compound, space group, case, method, remark, Arrhenius activation energy at 300 °C of the net-transport (not tracer) diffusivity of whole formula units [eV], log10 of the net-transport (not tracer) diffusivity of whole formula units in cm²/s at 100 °C, log10 of the net-transport (not tracer) diffusivity of whole formula units in cm²/s at 300 °C, log10 of the net-transport (not tracer) diffusivity of whole formula units in cm²/s at 400 °C, prefactor of the net-transport (not tracer) diffusivity of whole formula units [cm²/s]
AlIr, No. 221, 0.2 at.% excess Ir, PBEsol + transition-state theory with r2SCAN vibrations, the same calculation in r2SCAN missed its lab check on diffusion in compounds; pairs of vacancies form at almost no cost in this crystal; a lower path may exist, 3.34, -47.7, -32.0, -27.6, 0.002